Calculated properties

| crystal | symmetry | case | method | result |
|---|---|---|---|---|
| monoclinic Cu2PtCl6 | C2/m, monoclinic | - | HSE06 | theoretical band gap 2.28 eV |
| monoclinic ordered W0.5Mo0.5O3 | Pc, monoclinic | no spin | r²SCAN | volume 13.4 A^3/atom |